Computed values

formula & system & functional & remark & transition level above valence band of amorphous In2O3 (-1/-2) [eV] \\
\hline
interstitial-type O defect near the boundary of non-crystalline HfO$_{2}$ on non-crystalline In$_{2}$O$_{3}$ & at a depth of 0.3 Å in amorphous HfO$_{2}$ from interface 2, bonded to 1 Hf + 2 O for q = +2 and to 3 Hf for q = -2 & TASK & one site in one model; a metastable level in HSE06; the glass itself may hold the carrier; includes a wider rearrangement of the stack; not converged with the cell's size; its depth differs with its charge; the same calculation in HSE06 missed its lab check & 0.82 \\